Calculated properties

r2SCAN+rVV10 gives PdGeAs₂ [P2₁/c, No. 14] a net magnetization of 0.00 Bohr magnetons per atom.

PBEsol gives LiCa6Ni5N6 [P2/m] a net magnetization of 0.00 Bohr magnetons per atom.